Computed values

- a Σ11(113) grain boundary in Rh with B for its tight atom: r2SCAN (our DFT code, on a learned potential's structure, grain ang: 16, mesh ang: 48, relaxed ang: 11) segregation energy per defect -0.3 eV, boundary energy 0.12 J/m²
- Se substituting for Si at site 1, coordinated by 3 Ge and 1 Si, in an amorphous Ti$_{0.50}$(Si,Ge)0.50 contact layer on Si$_{0.5}$Ge$_{0.5}$ (wide sample 1): HSE06 (VASP, unrelaxed) segregation energy from the bulk -2.20 eV, shift of the electron barrier -0.304 eV
- H$_{3}$Si-AsH$_{2}$ bond activation by insertion of GaCl: CCSD(T) at the basis limit binding energy of the complex 14.76 kJ/mol, insertion barrier 134.60 kJ/mol, reaction energy -36.97 kJ/mol
- gas-phase (H$_{3}$C)$_{3}$Si–OH: CCSD(T) at the basis limit Si-O bond energy 5.689 eV, reaction energy with an F atom -1.291 eV, reaction energy with a CF radical -2.317 eV
- oxygen adlayer on a Rh(111) slab strained by -2%: BEEF-vdW (VASP, free layers: 2, k points: 12, layers: 4) O adsorption energy at 1/4 ML -1.75 eV, upright O vibration at 1/4 ML 478 cm⁻¹
- oxygen adlayer on an Ag(111) slab strained by +0.5%: HSE06 (VASP) O adsorption energy at 1/4 ML 0.20 eV, change in work function at 1/4 ML 1.41 eV
- Si$_{0.5}$Ge$_{0.5}$/amorphous Ti$_{0.33}$(Si,Ge)0.67 interface (sample 4) with S in place of Si at site 2 of layer 4 (neighboring atoms: 3 Ge and 1 Si): HSE06 + spin-orbit coupling segregation energy from the bulk -0.41 eV, shift of the electron barrier -0.451 eV
- O on Ir(111): r2SCAN (VASP, four layers) O adsorption energy at 1/4 ML -1.69 eV, change in work function at 1/4 ML 0.21 eV
- intergranular boundary parallel to (11$\bar{2}$1) in Ru: r2SCAN (our DFT code, on a learned potential's structure) specific resistance 0.411 fΩ m²
- Ga migration along Si⁴⁺-O-Si⁴⁺ in amorphous SiO$_{2}$ (model A, across site 1, Si-O-Si angle 119°): hybrid DFT (HSE06) energy change in the hop -0.270 eV
- O–Si⁴⁺–O hop of lithium around site 21 (∠Si–O–Si = 135° and 130°) in model D of a thick Si(001)–SiO$_{2}$ interface with a net charge of +1: HSE06 (VASP, on relaxed structures, arrangements: 3) formation energy relative to the atom in crystalline Si and a host with the same charge -2.83 eV
- Se-for-Si substitution at plane 2, site 1 (4-fold coordinated by Si) in a-Ti$_{0.50}$Si$_{0.50}$-on-Si contact sample 14: r2SCAN (VASP, unrelaxed, k points: 4) segregation energy from the bulk -1.50 eV, shift of the electron barrier -0.260 eV
- oxygen adsorbed on +1%-strained Tc(0001) with a subsurface Re layer: r2SCAN (VASP) O adsorption energy at 1/4 ML -3.79 eV, upright O vibration at 1/4 ML 517 cm⁻¹
- Sb for Si in plane 2 (site 1, with 4 Si as neighbours) at a contact of amorphous Pt0.50Si0.50 on Si, sample 4: DFT (r2SCAN) volume added by the dopant 8.33 Å³, energy left once the dopant is taken out 0.012 eV, volume change left once the dopant is taken out, in size 0.47 Å³
- Bi making the Si(0)-Si(+3)-O diffusion jump at the (001)-oriented Si/SiO$_{2}$ boundary subjected to -1.8% strain (structural model A, entry no. 1: 2.39 Å Si-Si bond, 118° Si-O-Si angle): HSE06 (VASP, on a learned potential's structure, mesh: 2, spin orbit: False) migration barrier 1.14 eV
- Cu Σ7(123) GB co-doped with S (interstitial site 3) and C (tight substitutional site) in a 2× cell: HSE06 (our DFT code, on a learned potential's structure, coarse mesh) segregation energy per defect -0.69 eV, boundary energy 0.39 J/m²
- sulfur jump along Si(IV)-N-Si(IV) in -2.1%-strained amorphous SiO$_{2}$ (model B, across bridge 1, a 114° Si-O-Si bridge with O replaced by N): r2SCAN (VASP, on a learned potential's structure) migration barrier 0.62 eV
- Ga for Si in plane 1 (site 1, with 3 Ti and 3 Si as neighbours) at a contact of amorphous Ti0.50Si0.50 on Si, sample 11: HSE06 + spin-orbit coupling segregation energy from the bulk -1.22 eV, shift of the electron barrier 0.025 eV
- the insertion of Al(SH) into H3Si-SiH3: CCSD(T) (PySCF, basis: cc-pV(T+d)Z) insertion barrier 117.78 kJ/mol
- C dopant occupying void site 1, surrounded by 3 Ti and 1 Ge atoms, in the film of amorphous-Ti$_{0.50}$Ge$_{0.50}$-on-Ge contact sample 2: DFT (r2SCAN) volume added by the dopant 1.11 Å³, energy left once the dopant is taken out 0.00033 eV, volume change left once the dopant is taken out, in size 0.14 Å³
- Sb for Si in the film (site 1, with 4 Ti and 3 Ge as neighbours) at a contact of amorphous Ti0.62(Si,Ge)0.38 on Si0.5Ge0.5, sample 3: HSE06 (VASP, unrelaxed, k points: 2, spin orbit: False) segregation energy from the bulk -0.93 eV, shift of the electron barrier -0.079 eV
- oxygen on Ru_ML/Pt(111) exposed to 30 L O$_{2}$ at 400 K: kinetic Monte Carlo on BEEF-vdW (VASP) oxygen coverage 0.71 ML
- the reaction of HF with H3Si-OH: CCSD(T) (PySCF, jul-cc-pV(D+d)Z) barrier 0.760 eV
- Σ = 11 (113) grain boundary in copper modeled in a 2-fold cell with an interstitial carbon impurity at site 1: DFT (r2SCAN) segregation energy per defect -0.862 eV, boundary energy -0.295 J/m², excess volume 0.309 Å, specific resistance 0.536 fΩ m²